At the RPBE//r2SCAN+rVV10 level, the reaction O-V(NMe2)3* → O-VH(NMe2)2* + MeN=CH2 (β-hydride elimination; following O-H* + V(NMe2)4 → O-V(NMe2)3* + HNMe2; the grafted V is bonded to one O of the surface) on hydroxylated α-cristobalite SiO2(101) with 4.9 single silanols per nm² (cell cross-section 1.63 nm² parallel to the surface) (remark: not checked against measurements; the reference surface isn't in its lowest form) shows an activation energy from the start of the reaction path of 2.44 eV, a reverse barrier from the adsorbed products of 0.69 eV and a max(Ej − Ei) over all states i and later states j of the reaction path, including the desorbed state of 2.44 eV.
At the r2SCAN+rVV10 level, the etch step (*Ge)GeCl3 + F(g) → *Ge• + GeCl3F(g) (F• breaking the last Ge-Ge back bond; once the site has reacted with 2 Cl2) on Ge(100) 2×1 with both atoms of every dimer bearing one Cl (simulation cell with a 1.28 nm² cross-section parallel to the surface) (remark: this method missed its lab check on barriers; includes the strain of a crowded layer; no saddle was found; semilocal DFT tends to lower or remove radicals' barriers) shows an activation energy from the initial state of 0.00 eV and a largest cumulative energy rise from any state to a later one on the reaction and desorption pathway of 0.33 eV.